LAK on r2SCAN geometries gives an In atom (bonded to 6 O at 2.08 to 2.50 Å) in amorphous InGaZnO4 with a low mass density of 5.53 g cm⁻³ (defect-free, quenched sample 6) (remark: such values missed their lab check, which had only other elements; a learned potential made the glass) a quadrupole coupling C_Q of ¹¹⁵In of 133 MHz.
r2SCAN+rVV10 gives the reaction Si-O + H2O → Si-OH + H-O of one molecule with one Si-O bond in densified amorphous SiO2 (at one 1.62 Å bond picked as typical, with the attacked Si bonded to 4 O, and the leaving O to 2 Si at an angle of 137° to the bond, at the transition state) (remark: the glass is a bond-switching model; the attacked bond doesn't fully break) a distance from the attacked Si to the leaving O of 1.96 Å, a distance from the attacked Si to the molecule's O of 1.69 Å, a distance from the molecule's O to the transferred H of 1.72 Å and a distance from the leaving O to the transferred H of 0.99 Å.
r2SCAN ΔSCF on r2SCAN+rVV10 geometries predicts that an I atom (in ITi; bonded to Ti) of reacted TiI4 (split into ITi (on O and Ru) and 3 × I (on Ru)) on Ru(0001), with a quarter layer of O in hcp hollows (2×2) (coverage 0.99 per nm²) (remark: its lab check passed, but had no case like this; other products may be lower) has a core-level I 3d5/2 binding energy (from the Fermi level, calibrated to one measured line) of 619.00 eV.